Computed values

NbNiAs in P6̄2m, no. 189 was studied in DFT (LDA), where its density of states within about 0.2 eV of the Fermi energy equals 0.628 states/eV per atom.

NbCoMo₄ in Cmm2, no. 35 (on the lattice of NbWMo4) was studied in optB88-vdW, where its density of states within about 0.2 eV of the Fermi energy equals 1.019 states/eV per atom, its spin polarization P close to the Fermi level equals -24.41 % and its largest atomic spin magnetic moment equals 1.165 μB.

Within rMS-RPBEl, TaRh₂Zn in Fm3̄m, no. 225 is found to have a density of states within about 0.2 eV of the Fermi energy of 0.718 states/eV per atom and an average v_F of 3.036 10⁵ m/s.

Within DFT-HSE06, Fe₂In₃ in P3̄m1, no. 164 is found to have a density of states within about 0.2 eV of the Fermi energy of 0.230 states/eV per atom, a spin polarization P close to the Fermi level of -10.14 % and a largest atomic spin magnetic moment of 2.893 μB.

Sc₂PdCu in P4/mmm, no. 123 was studied in AM05, where its density of states within about 0.2 eV of the Fermi energy equals 0.719 states/eV per atom and its average v_F equals 4.829 10⁵ m/s.

Within vdW-DF-cx, MgPd₅Se in P4/mmm, no. 123 (on the lattice of MgPd5Te) is found to have a density of states within about 0.2 eV of the Fermi energy of 0.333 states/eV per atom.

Nb₄ZnGeC₂ in P6̄m2, no. 187 (on the lattice of Nb4AlGeC2) was studied in DFT-HSE06, where its density of states within about 0.2 eV of the Fermi energy equals 0.349 states/eV per atom.

Within revTPSS, Rh₂GaGe in Fm3̄m, no. 225 is found to have a density of states within about 0.2 eV of the Fermi energy of 0.917 states/eV per atom and an average v_F of 2.779 10⁵ m/s.

Within HISS, TiTaMg2 in P4/mmm (on the lattice of TiTaIn2) is found to have a density of states within about 0.2 eV of the Fermi energy of 0.500 states/eV per atom, a spin polarization P close to the Fermi level of -7.67 % and a largest atomic spin magnetic moment of 1.440 μB.

TiSTe in P6̄m2, no. 187 (at 1.5 GPa) was studied in DFT-r2SCAN, where its density of states within about 0.2 eV of the Fermi energy equals 0.651 states/eV per atom, its spin polarization P close to the Fermi level equals 28.87 % and its largest atomic spin magnetic moment equals 0.153 μB.

PtRhIn₂ in P4/mmm, no. 123 was studied in DFT-HSE06, where its density of states within about 0.2 eV of the Fermi energy equals 0.280 states/eV per atom.

Ba₂CeRuO₆ in Fm3̄m, no. 225 was studied in DFT-r2SCAN, where its density of states within about 0.2 eV of the Fermi energy equals 0.401 states/eV per atom and its spin polarization P close to the Fermi level equals -100 %.

Within r2SCAN+SOC, MoZn2 in R-3m (on the lattice of MoPd2) is found to have a density of states within about 0.2 eV of the Fermi energy of 0.500 states/eV per atom and an average v_F of 4.980 10⁵ m/s.

TaRhPt in P6₃/mmc, no. 194 was studied in DFT-HSE06, where its density of states within about 0.2 eV of the Fermi energy equals 0.240 states/eV per atom, its shear modulus (VRH average) equals 83.14 GPa, its Young's modulus (Voigt–Reuss–Hill average) equals 226.8 GPa, its elastic constant C11 equals 433.9 GPa, its elastic constant C12 equals 242.7 GPa and its elastic constant C13 equals 175.9 GPa.

Within HSE03, Si₃CSn₂ in Imm2, no. 44 (+1.5% biaxial strain in the (100) plane) is found to have a density of states within about 0.2 eV of the Fermi energy of 0.124 states/eV per atom, a strain energy per atom of 5.322 meV/atom and a ⟨σ_∥⟩ (tension positive) of 2.631 GPa.

Within r2SCAN+SOC, CaZnO2 in P4/mmm is found to have a density of states within about 0.2 eV of the Fermi energy of 0.044 states/eV per atom.

Within WC, Ti2VSi3 in Amm2 is found to have a density of states within about 0.2 eV of the Fermi energy of 0.655 states/eV per atom.

Within DFT (LDA), ScCu₄Cd in F4̄3m, no. 216 (-2.4% biaxial strain in the (110) plane) is found to have a density of states within about 0.2 eV of the Fermi energy of 0.493 states/eV per atom, a strain energy per atom of 14.69 meV/atom and a ⟨σ_∥⟩ (tension positive) of -7.496 GPa.

Within r2SCAN+SOC, AgAuSe₂ in C2/m, no. 12 (on the lattice of AgAuS2) is found to have a density of states within about 0.2 eV of the Fermi energy of 0.118 states/eV per atom.

Within HISS+SOC, PdAuSn4 in P4/mmm is found to have a density of states within about 0.2 eV of the Fermi energy of 0.355 states/eV per atom.

Within WC, InVSe₂ in P6̄m2, no. 187 is found to have a density of states within about 0.2 eV of the Fermi energy of 0.557 states/eV per atom and an average v_F of 3.504 10⁵ m/s.

CuAl in Cmme, no. 67 was studied in DFT-HSE06 (remark: doubtful), where its density of states within about 0.2 eV of the Fermi energy equals 0.197 states/eV per atom.

Within TPSS, Ge₅C₃ in R3m, no. 160 is found to have a density of states within about 0.2 eV of the Fermi energy of 0.153 states/eV per atom.

FeCu₂In₄ in I4/mmm, no. 139 was studied in PBEsol+SOC (remark: not the ground state), where its density of states within about 0.2 eV of the Fermi energy equals 0.625 states/eV per atom, its largest atomic spin magnetic moment equals 1.720 μB and its magnitude of the largest atomic orbital magnetic moment equals 0.143 μB.